Simulation summary

Na2SO4·8H2O in #2 by HSE06 -> calculated energy band gap 7.22 eV